First-principles data

TiPtAu (I4mm), (110) facet, 11.8 Å thick film / rVV10 / density of states within about 0.2 eV of the Fermi level: 0.578 states/eV per atom
Ca2RuZn6 (P-3m1), (0001) facet, 17.4 Å thick film / r²SCAN+SOC / density of states within about 0.2 eV of the Fermi level: 0.457 states/eV per atom